La2PdSi2 (C2/m) was studied in r2SCAN, where its σ_abs/V for a small spherical nanoparticle in water at λ = 400–700 nm equals 16 μm²/μm³ and its σ_abs/V for a small spherical nanoparticle in water at λ = 700–1350 nm equals 5.7 μm²/μm³.
Within r2SCAN, Sc2GeTe (R-3m, no. 166) is found to have a σ_abs/V for a small spherical nanoparticle in water at λ = 400–700 nm of 14 μm²/μm³ and a σ_abs/V for a small spherical nanoparticle in water at λ = 700–1350 nm of 4.4 μm²/μm³.
Within r2SCAN, CaNiIn6 (P4/mmm, no. 123) is found to have a σ_abs/V for a small spherical nanoparticle in water at λ = 400–700 nm of 11 μm²/μm³ and a σ_abs/V for a small spherical nanoparticle in water at λ = 700–1350 nm of 5.0 μm²/μm³.
Ba2Ga5Ge3 (P-4m2, no. 115) was studied in r2SCAN, where its σ_abs/V for a small spherical nanoparticle in water at λ = 400–700 nm equals 11 μm²/μm³ and its σ_abs/V for a small spherical nanoparticle in water at λ = 700–1350 nm equals 3.6 μm²/μm³.
Within r2SCAN, NbCuAl (Amm2, no. 38) is found to have a σ_abs/V for a small spherical nanoparticle in water at λ = 400–700 nm of 16 μm²/μm³ and a σ_abs/V for a small spherical nanoparticle in water at λ = 700–1350 nm of 3.7 μm²/μm³.
Within r2SCAN, NdRh3C (Pm-3m, no. 221) is found to have a σ_abs/V for a small spherical nanoparticle in water at λ = 400–700 nm of 10 μm²/μm³ and a σ_abs/V for a small spherical nanoparticle in water at λ = 700–1350 nm of 3.7 μm²/μm³.
Within r2SCAN, NbFe3B2 (Cmmm, no. 65) is found to have a σ_abs/V for a small spherical nanoparticle in water at λ = 400–700 nm of 14 μm²/μm³ and a σ_abs/V for a small spherical nanoparticle in water at λ = 700–1350 nm of 4.5 μm²/μm³.
Within r2SCAN, ZrOsAs (P-62m, no. 189) is found to have a σ_abs/V for a small spherical nanoparticle in water at λ = 400–700 nm of 10 μm²/μm³ and a σ_abs/V for a small spherical nanoparticle in water at λ = 700–1350 nm of 4.6 μm²/μm³.